At the rev-vdW-DF2 level, RhO(hfac) adsorbed on Rh(100) (hfac: hexafluoroacetylacetonate) shows a shortest adsorbate-surface Rh-Rh bond length of 2.58 angstrom, a closest O(ads)–Rh(surf) contact of 1.99 angstrom, a closest C(ads)–Rh(surf) contact of 2.13 angstrom, a maximum Rh-O bond length within the adsorbate of 2.27 angstrom, a length of the O–C bond in the adsorbed state of 1.36 angstrom and a largest C-C bond length inside the adsorbate of 1.53 angstrom.